DFT results

Within r2SCAN+D4, a neutral Li interstitial in rhombohedral Sb2Se3 (space group R-3m) (35-atom cell) is found to have a theoretical gap between filled and empty levels of 0.000 eV.